CaMgAu5 (I-4m2) by DFT-HSE06 => density of states N(E) averaged over approximately E_F ± 0.4 eV 0.304 states/eV per atom
Ba6HfO8 (Fm-3m), neutral O vacancy (6-fold site), 30-atom cell by DFT-HSE06 (remark: doubtful: the moment doesn't fit the electron count, so bands are partly filled on this k-mesh) => calculated largest energy gap near the Fermi level 1.876 eV, calculated HOMO-LUMO energy gap ΔE_HL 0.000 eV, total magnetization of the cell 1.5 μB, largest single-site spin moment (m_max) 0.036 μB
FrTl2Cl3 (I4/mmm), (100) surface, 9.4 Å thick film by DFT-HSE06 => average nearest-neighbor distance 3.116 Å, film thickness (nucleus to nucleus) 8.222 Å, minimum interatomic distance 3.016 Å
Ti8C4N3O (R-3m), neutral v_Ti (next to 3 C, 2 N and 1 O), 32-atom supercell, elemental reference states by DFT-HSE06 (remark: doubtful: it includes the strain energy of another functional's geometry) => formation energy E_f 5.1 eV
Ti5Sb (Cmmm), (010) surface, 13.0 Å thick film by SCAN+rVV10 => density of states N(E) averaged over approximately E_F ± 0.2 eV 1.456 states/eV per atom
BaGaBO3F2 (P63/m), Na substituting for Ba, 1 in 6 by DFT-r2SCAN => total magnetization of the cell 1 μB, largest single-site spin moment (m_max) 0.070 μB
Ba2RuRhGe2 (P-4m2), neutral Ge_Rh, 24-atom supercell by DFT-r2SCAN => density of states N(E) averaged over approximately E_F ± 0.4 eV 0.649 states/eV per atom
NiSe2 (P-3m1), sheet, 5 layers by TASK => WF 5.1 eV